First-principles data

With r²SCAN, we obtain for Ti2CoCu [No. 225] a number of electrons in occupied 3d states per Ti atom of 3.0, a centre of gravity of the occupied Ti 3d states with respect to the Fermi energy of -2.03 eV, a number of electrons in occupied 3d states per Co atom of 7.7, a centre of gravity of the occupied Co 3d states with respect to the Fermi energy of -2.69 eV, a number of electrons in occupied 3d states per Cu atom of 9.6 and a centre of gravity of the occupied Cu 3d states with respect to the Fermi energy of -3.68 eV. Calculations on Ba2Mg4Ge3Bi [P-4m2] with r²SCAN yield a number of electrons in occupied 5p states per Ba atom of 6.0, a centre of gravity of the occupied Ba 5p states with respect to the Fermi energy of -13.97 eV, a number of electrons in occupied 4s states per Ge atom of 1.7, a centre of gravity of the occupied Ge 4s states with respect to the Fermi energy of -8.10 eV, a number of electrons in occupied 4p states per Ge atom of 4.2 and a centre of gravity of the occupied Ge 4p states with respect to the Fermi energy of -1.85 eV. Calculations on Pb4Zr3TiO12 [No. 8] with r²SCAN yield a number of electrons in occupied 3d states per Ti atom of 2.0, a barycentre of the filled part of the Ti 3d band referenced to the valence band edge E_v of -3.05 eV, a number of electrons in occupied 2p states per O atom of 4.9 and a barycentre of the filled part of the O 2p band referenced to the valence band edge E_v of -2.18 eV. Calculations on Sc3Pd4In2 [No. 164] with r²SCAN yield a number of electrons in occupied 5p states per In atom of 2.6 and a centre of gravity of the occupied In 5p states with respect to the Fermi energy of -2.73 eV. Calculations on C16H13Cl3N2O3S [P-1] with r2SCAN+rVV10 yield a number of electrons in occupied 2p states per N atom of 3.4, a barycentre of the filled part of the N 2p band referenced to the valence band edge E_v of -4.39 eV, a number of electrons in occupied 3p states per S atom of 3.8, a barycentre of the filled part of the S 3p band referenced to the valence band edge E_v of -3.13 eV, a number of electrons in occupied 3p states per Cl atom of 5.0 and a barycentre of the filled part of the Cl 3p band referenced to the valence band edge E_v of -3.58 eV. With r2SCAN+rVV10, we obtain for RaYAgTe3 [Cmcm] a number of electrons in occupied 4d states per Ag atom of 9.9, a barycentre of the filled part of the Ag 4d band referenced to the valence band edge E_v of -4.32 eV, a number of electrons in occupied 4d states per Y atom of 1.9, a number of electrons in occupied 5s states per Te atom of 1.8, a barycentre of the filled part of the Te 5s band referenced to the valence band edge E_v of -10.71 eV and a number of electrons in occupied 5p states per Te atom of 4.9. Calculations on Ba3Fe2GaO9 [No. 164] with r2SCAN+U yield a number of electrons in occupied 4p states per Ga atom of 0.7, a centre of gravity of the occupied Ga 4p states with respect to the Fermi energy of -3.99 eV, a number of electrons in occupied 2p states per O atom of 5.1 and a centre of gravity of the occupied O 2p states with respect to the Fermi energy of -1.94 eV. With r2SCAN+U, we obtain for CoGaRhO4 [No. 91] a number of electrons in occupied 4d states per Rh atom of 7.3, a barycentre of the filled part of the Rh 4d band referenced to the valence band edge E_v of -2.05 eV, a number of electrons in occupied 2p states per O atom of 5.0 and a barycentre of the filled part of the O 2p band referenced to the valence band edge E_v of -4.38 eV. Calculations on Pu2CuSi2 [No. 12] with r²SCAN yield a number of electrons in occupied 3p states per Si atom of 2.7 and a centre of gravity of the occupied Si 3p states with respect to the Fermi energy of -2.71 eV. Calculations on Ag3CrS4 [No. 31] with r²SCAN yield a number of electrons in occupied 4d states per Ag atom of 9.7, a centre of gravity of the occupied Ag 4d states with respect to the Fermi energy of -3.69 eV, a number of electrons in occupied 3d states per Cr atom of 4.9, a centre of gravity of the occupied Cr 3d states with respect to the Fermi energy of -2.88 eV, a number of electrons in occupied 3p states per S atom of 4.7 and a centre of gravity of the occupied S 3p states with respect to the Fermi energy of -3.36 eV. Calculations on VMo4Si3 [No. 140] with r²SCAN yield a number of electrons in occupied 3d states per V atom of 4.0, a centre of gravity of the occupied V 3d states with respect to the Fermi energy of -2.00 eV, a number of electrons in occupied 4d states per Mo atom of 5.4, a centre of gravity of the occupied Mo 4d states with respect to the Fermi energy of -2.97 eV, a number of electrons in occupied 3p states per Si atom of 2.8 and a centre of gravity of the occupied Si 3p states with respect to the Fermi energy of -4.33 eV. With r²SCAN, we obtain for CsCl-type VTc a number of electrons in occupied 3d states per V atom of 3.8, a centre of gravity of the occupied V 3d states with respect to the Fermi energy of -2.53 eV, a number of electrons in occupied 4d states per Tc atom of 6.2 and a centre of gravity of the occupied Tc 4d states with respect to the Fermi energy of -2.94 eV. Calculations on SbSBr [No. 62] with r2SCAN+rVV10 yield a number of electrons in occupied 5s states per Sb atom of 1.9, a barycentre of the filled part of the Sb 5s band referenced to the valence band edge E_v of -7.71 eV, a number of electrons in occupied 5p states per Sb atom of 2.3, a number of electrons in occupied 3p states per S atom of 4.5, a barycentre of the filled part of the S 3p band referenced to the valence band edge E_v of -2.52 eV and a number of electrons in occupied 4p states per Br atom of 5.4. With r2SCAN+rVV10, we obtain for C8H10ClN3O [P-1] a number of electrons in occupied 2p states per C atom of 2.8, a barycentre of the filled part of the C 2p band referenced to the valence band edge E_v of -4.93 eV, a number of electrons in occupied 1s states per H atom of 0.6, a barycentre of the filled part of the H 1s band referenced to the valence band edge E_v of -6.37 eV, a number of electrons in occupied 2p states per O atom of 5.0 and a barycentre of the filled part of the O 2p band referenced to the valence band edge E_v of -3.43 eV. With r²SCAN, we obtain for Rh2HfSi [Cmcm] a number of electrons in occupied 4d states per Rh atom of 8.3, a centre of gravity of the occupied Rh 4d states with respect to the Fermi energy of -2.85 eV, a number of electrons in occupied 5d states per Hf atom of 2.9, a centre of gravity of the occupied Hf 5d states with respect to the Fermi energy of -2.67 eV, a number of electrons in occupied 3p states per Si atom of 2.7 and a centre of gravity of the occupied Si 3p states with respect to the Fermi energy of -4.28 eV. Calculations on CaPdGa [P-62m] with r²SCAN yield a number of electrons in occupied 4d states per Pd atom of 9.5, a centre of gravity of the occupied Pd 4d states with respect to the Fermi energy of -3.31 eV, a number of electrons in occupied 4s states per Ga atom of 1.4, a centre of gravity of the occupied Ga 4s states with respect to the Fermi energy of -6.11 eV, a number of electrons in occupied 4p states per Ga atom of 2.4 and a centre of gravity of the occupied Ga 4p states with respect to the Fermi energy of -2.54 eV. With r²SCAN, we obtain for Y2MgNi4Sn3 [No. 115] a number of electrons in occupied 5p states per Sn atom of 3.3 and a centre of gravity of the occupied Sn 5p states with respect to the Fermi energy of -3.04 eV. With r²SCAN, we obtain for La5Sc4Pt4 [No. 87] a number of electrons in occupied 5d states per Pt atom of 8.9 and a centre of gravity of the occupied Pt 5d states with respect to the Fermi energy of -3.64 eV. With r²SCAN, we obtain for SrHgBe2F8 [No. 12] a number of electrons in occupied 5d states per Hg atom of 9.9, a barycentre of the filled part of the Hg 5d band referenced to the valence band edge E_v of -3.23 eV, a number of electrons in occupied 2p states per F atom of 5.7 and a barycentre of the filled part of the F 2p band referenced to the valence band edge E_v of -2.18 eV. With r²SCAN, we obtain for La2ScCu3Ge4 [No. 115] a number of electrons in occupied 5d states per La atom of 2.1, a centre of gravity of the occupied La 5d states with respect to the Fermi energy of -2.74 eV, a number of electrons in occupied 4f states per La atom of 0.2, a centre of gravity of the occupied La 4f states with respect to the Fermi energy of -1.75 eV, a number of electrons in occupied 3d states per Sc atom of 1.8 and a centre of gravity of the occupied Sc 3d states with respect to the Fermi energy of -1.86 eV. With r²SCAN, we obtain for Y3Rh2Ga3 [No. 63] a number of electrons in occupied 4p states per Ga atom of 2.3 and a centre of gravity of the occupied Ga 4p states with respect to the Fermi energy of -2.27 eV. Calculations on Cs3Y3USe8 [No. 166] with r2SCAN+rVV10 yield a number of electrons in occupied 4p states per Se atom of 4.8 and a barycentre of the filled part of the Se 4p band referenced to the valence band edge E_v of -2.45 eV. With r²SCAN, we obtain for AgAu2Zn [No. 65] a number of electrons in occupied 4d states per Ag atom of 9.9, a centre of gravity of the occupied Ag 4d states with respect to the Fermi energy of -4.88 eV, a number of electrons in occupied 5d states per Au atom of 9.8, a centre of gravity of the occupied Au 5d states with respect to the Fermi energy of -4.68 eV, a number of electrons in occupied 3d states per Zn atom of 10 and a centre of gravity of the occupied Zn 3d states with respect to the Fermi energy of -7.70 eV. With r²SCAN, we obtain for MgPtAl3 [No. 62] a number of electrons in occupied 5d states per Pt atom of 9.1, a centre of gravity of the occupied Pt 5d states with respect to the Fermi energy of -4.77 eV, a number of electrons in occupied 3p states per Al atom of 2.4 and a centre of gravity of the occupied Al 3p states with respect to the Fermi energy of -3.82 eV.